Computed values

crystal & case & functional & remark & log10 of the rate constant of molecular desorption in s⁻¹ (150 °C) & log10 of the rate constant of molecular desorption in s⁻¹ (250 °C) \\
\hline
methylated amorphous SiO2 with 2.8 × 10¹⁴ Si-CH3/cm² and 1.4 × 10¹⁴ OH/cm² (SiOCH model) & tricarbonyl(trimethylenemethane)ruthenium adsorbed on a full inhibitor layer of (dimethylamino)dimethyl(octyl)silane (bound by SiMe2(nOct)(NMe2) + H* → SiC10H23* + C2H7N; 0.7 per nm²), slab cell with a surface area of 1.45 nm² & transition-state theory on ωB97M-V//r2SCAN+rVV10 & not checked against measurements; one patch of a glass that a learned potential made; the slab may have a lower form; with estimated vibrations & 11.8 & 13.0 \\